First-principles data

one Bi atom on a free-standing h-BN sheet, one layer thick, with a 21.8° grain boundary built from 5-7 dislocation cores with B-B bonds was studied in RPBE on r²SCAN+rVV10 geometries (remark: the same calculation in r2SCAN+rVV10 missed its lab check), where its −ΔE$_{ads}$ at the most stable site, relative to the free atom equals -0.04 eV, its transition-state energy relative to the isolated atom, for passage through the sheet equals 7.17 eV, its most favourable site energy, adatom on the perfect sheet taken as zero equals -0.07 eV and its energy difference between the penetration transition state and an adatom on the pristine sheet, positive if the transition state is higher equals 7.06 eV.

single Mn atom on freestanding 1T-PtS$_2$ monolayer with two S vacancies at nearest sites on opposite faces was studied in rev-vdW-DF2 on r²SCAN+rVV10 geometries (remark: the same calculation in r2SCAN+rVV10 missed its lab check; the empty opening is metastable; a lower state that displaces an atom of the sheet isn't counted), where its −ΔE$_{ads}$ at the most stable site, relative to the free atom equals 3.83 eV and its most favourable site energy, adatom on the perfect sheet taken as zero equals -1.12 eV.

one Cr atom on free-standing intact monolayer h-BN under 6% biaxial tension was studied in rev-vdW-DF2 on r²SCAN+rVV10 geometries (remark: the same calculation in r2SCAN+rVV10 missed its lab check), where its −ΔE$_{ads}$ at the most stable site, relative to the free atom equals 0.33 eV and its transition-state energy relative to the isolated atom, for passage through the sheet equals 3.32 eV.

Within r²SCAN, a pair of substitutional Mo and F atoms on the Cu sublattice of Cu (copper) (No. 225) (108-site supercell, 4.14 Å apart, on lattice sites 3.57 Å apart, sharing no host neighbours) (remark: this method missed its lab check on indium's pairs in Cu and Ag) is found to have an E$_{bind}$ (> 0 attractive, < 0 repulsive) of -0.035 eV.

a single Li adatom on free-standing pristine graphene under 4% biaxial tensile strain was studied in rev-vdW-DF2 on r²SCAN+rVV10 geometries (remark: the same calculation in r2SCAN+rVV10 missed its lab check), where its −ΔE$_{ads}$ at the most stable site, relative to the free atom equals 1.67 eV and its transition-state energy relative to the isolated atom, for passage through the sheet equals 4.13 eV.

Within RPBE on rescaled r²SCAN geometries, the O_i-S_Al defect pair (S off-center) in Al (aluminium) (No. 225) (108-site supercell, O–S distance 3.01 Å, 2 shared host neighbors, O coordinated by 4 Al and S by 5 Al) (remark: not checked against measurements; takes r2SCAN's k-mesh correction, which is too large for this functional; may include binding to the vacancy beside S) is found to have an E$_{bind}$ (> 0 attractive, < 0 repulsive) of 0.273 eV.

Within HSE06+rVV10 on r²SCAN+rVV10 geometries, single Y atom on freestanding 1T-SnS$_2$ monolayer with two S vacancies at nearest sites on opposite faces (remark: the same calculation in r2SCAN+rVV10 missed its lab check) is found to have a −ΔE$_{ads}$ at the most stable site, relative to the free atom of 7.75 eV, a transition-state energy relative to the isolated atom, for passage through the sheet of -5.18 eV, a most favourable site energy, adatom on the perfect sheet taken as zero of -1.90 eV and an energy difference between the penetration transition state and an adatom on the pristine sheet, positive if the transition state is higher of 0.67 eV.

Within HSE06+rVV10 on r²SCAN+rVV10 geometries, Re (single atom) / free-standing pristine 1L 1T-PtSe$_2$ (remark: the same calculation in r2SCAN+rVV10 missed its lab check; a second code binds it more weakly) is found to have a −ΔE$_{ads}$ at the most stable site, relative to the free atom of 4.14 eV.

single-atom Co on a suspended graphene sheet with a 4N-substituted divacancy rim was studied in HSE06+rVV10 on r²SCAN+rVV10 geometries (remark: the same calculation in r2SCAN+rVV10 missed its lab check), where its −ΔE$_{ads}$ at the most stable site, relative to the free atom equals 7.00 eV and its most favourable site energy, adatom on the perfect sheet taken as zero equals -6.73 eV.

one Zn atom on free-standing monolayer 1H-WS2 with a vacancy of one W and all its six S neighbours was studied in RPBE on r²SCAN+rVV10 geometries (remark: the same calculation in r2SCAN+rVV10 missed its lab check; the empty opening is metastable), where its −ΔE$_{ads}$ at the most stable site, relative to the free atom equals 3.41 eV and its most favourable site energy, adatom on the perfect sheet taken as zero equals -3.54 eV.

The N_i-O_Ir defect pair (O off-center) in Ir (iridium) (No. 225) (periodic simulation cell of 108 sites) was studied in RPBE on rescaled r²SCAN geometries (remark: not checked against measurements; may include binding to the vacancy beside O; the interaction reaches far, so further shells and periodic images may matter), where its maximum binding energy among the configurations examined (attraction positive) equals 0.815 eV.

lone Cu adatom on a suspended 1T-PtSe$_2$ sheet, one layer thick, with a single Pt vacancy was studied in rev-vdW-DF2 on r²SCAN+rVV10 geometries (remark: the same calculation in r2SCAN+rVV10 missed its lab check; a much deeper state that heals the lattice may be missing; a lower state that displaces an atom of the sheet isn't counted), where its −ΔE$_{ads}$ at the most stable site, relative to the free atom equals 3.01 eV and its most favourable site energy, adatom on the perfect sheet taken as zero equals -1.28 eV.